Calculated properties

* trigonal TlCuNpBr6 in P-31c, Mössbauer hyperfine parameters of 237Np: r²SCAN+rVV10 Np IS vs. NpAl2 0.00 mm/s
* monoclinic TlNp2F8 in C2/m, Mössbauer hyperfine parameters of 237Np: r²SCAN Np IS vs. NpAl2 15 mm/s